1. Al(CH₃)* → Al* + CH₃* on the Al/Ru-terminated RuAl(110) surface: rev-vdW-DF2 r(Al···C) of the scissile bond in the transition structure 2.45 angstrom, ν_imag of the transition state (magnitude, slab frozen) 186 cm-1, transition-state net Bader charge of the adsorbate 0.68 e, ΔE_ZPE‡ for the forward reaction -0.04 eV
2. Al(CH₂CHCH₂)(C₂H₅)* → Al(CH₂CHCH₂)* + C₂H₅* on Al-terminated Ni₂Al₃(10-11): rev-vdW-DF2 (remark: the saddle has no imaginary mode on a rigid slab; the barrier may be too low, as DFT didn't follow the whole path) r(Al···C) of the scissile bond in the transition structure 2.67 angstrom, transition-state net Bader charge of the adsorbate -0.70 e, ΔE_ZPE‡ for the forward reaction -0.01 eV